DFT results

Task: estimate the MACE-MPA-0 (machine-learned potential) result for O substituting for N in Ti3CAsN (space group P-3m1) (1 in 8).
Answer: substitution energy -1.5 eV

Q: What does r²SCAN+SOC give for Pd substituting for Cu (site 2 of 5) in SrZrCu10 (space group Pmmm) (1 in 20)?
A: The substitution energy is -1.0 eV.